First-principles data

According to EAM (force field), Co1 Mo5 Ta2 (space group Pmmm) has an atomic volume of 15.7 Å^3/atom.

At the DFT-r2SCAN level, Cu1 Hf2 V3 (space group R3̄m) shows an atomic volume of 15.8 Å^3/atom.

At the r2SCAN+rVV10 level, Nb1 Ta1 Te8 V1 W1 (space group Cm) (+4.5% biaxial strain in (100), no Poisson relaxation) shows a calculated VBM–CBM gap of 0.00 eV.

At the r2SCAN+SOC level, Al1 Sc6 Sn1 (space group P4/mmm) (shear strain of +4.5% between the [001] and [100] directions) shows a calculated VBM–CBM gap of 0.00 eV.

According to rigid-ion Morse (force field), Ge1 O8 Sn3 (space group C222) has an atomic volume of 12.4 Å^3/atom.

According to WC, F6 Mn1 Ti1 (space group Fm3̄m) ((111) biaxial strain, ε = -1.5%) has a total magnetic moment per atom of 0.62 Bohr magnetons per atom.

According to TASK, Co2 Pd1 Si2 (space group P4/mbm) ((100) biaxial strain, ε = +1.2%) has an average DOS within approximately ±0.2 eV of the Fermi level of 0.498 states/eV per atom.

According to MS-B86bl, Hf1 Pd8 (space group I4/mmm) has a formation enthalpy of -0.46 eV atom⁻¹.

According to DFT-PBEsol, Ba1 Nb1 P2 (space group R3̄m) has a θ_D from elastic constants of 362.2 K.

According to DFT-r2SCAN, BeCl2 (space group Ibam) (on the lattice of BeBr2) has a CBM effective mass of 0.47 m_0.

At the DFT-PBEsol level, Co2 Ni3 Ru1 (space group P3m1) shows a crystal density of 9.927 g cm⁻³, an average distance from each atom to its closest neighbor of 2.457 Å, a unit-cell edge length a of 2.514 Å, a length of lattice vector c of 12.07 Å and an average Co-site bond length (12 nearest neighbors) of 2.489 Å.

At the DFT-HSE06 level, Na1 Pb2 Rb1 Sb2 (space group P3m1) shows a calculated E_g (direct) of 0.755 eV.

At the r2SCAN+D3(BJ)-ATM level, Ag3 Cd6 Sr1 Zn1 (space group Amm2) (at 4 GPa) shows an average DOS within approximately ±0.4 eV of the Fermi level of 0.367 states/eV per atom.

At the DFT-r2SCAN level, Mo3 Nb4 W2 (space group P3̄m1) shows a unit-cell edge length a of 4.543 Å, a length of lattice vector c of 8.389 Å, a crystal density of 11.38 g cm⁻³, an average distance from each atom to its closest neighbor of 2.742 Å, a shortest W nearest-neighbour distance of 2.704 Å and a distance from W to its farthest first-shell neighbor of 2.835 Å.

According to PET-OMAD-S (machine-learned potential), Cd1 Cu1 Ga1 Hg1 Te4 (space group I4̄) has an atomic volume of 30.5 Å^3/atom.

According to rVV10, C1 S2 (space group P4₂/mnm) (at 4 GPa) has a calculated E_g (direct) of 2.135 eV.

According to DFT-r2SCAN, CaMgAuSi2 (space group I-4m2) has a formation enthalpy of -0.52 eV atom⁻¹.

According to rev-vdW-DF2, C1 Cd1 N2 (space group P2₁/c) (lattice fixed to that of HgCN₂) (remark: doubtful) has a directional harmonic mean hole mass ⟨1/m_h*⟩⁻¹ of 1.923 m_0.

According to DFT-r2SCAN, CsCl-type CaO has a calculated E_g (direct) of 3.584 eV. Measurements on CaO (phase not stated) find a smallest direct gap of 6.88 eV (2 K, at X).

At the MACE-MPA-0 (machine-learned potential) level, Al1 Ca1 Ni2 Si1 (space group I4̄m2) (remark: without LO-TO splitting) shows a highest phonon wavenumber at q = 0 (without LO–TO splitting) of 292 cm-1.

According to optB88-vdW, C₃H₉ClSi (space group P2₁/m) (at 4 GPa) has a calculated E_g (direct) of 6.252 eV.

According to PET-MAD-S 1.6 (machine-learned potential), Ga1 Hg1 Se2 (space group I4/mcm) (at 8 GPa) has an atomic volume of 20.6 Å^3/atom.

At the DFT-PBEsol level, B1 Fe5 Ge2 (space group I4/mcm) ((100) biaxial strain, ε = +1%) shows an average DOS within approximately ±0.4 eV of the Fermi level of 0.901 states/eV per atom, a spin polarization around the Fermi energy of -55.28 %, a largest on-site spin moment of 2.022 μ_B, a strain energy of 1.816 meV/atom and an average in-plane normal stress (+ tensile, − compressive) of 2.864 GPa.

At the HSE03 level, S8 Ta2 Ti1 V1 (space group P2/m) shows a total magnetic moment per atom of 0.12 Bohr magnetons per atom.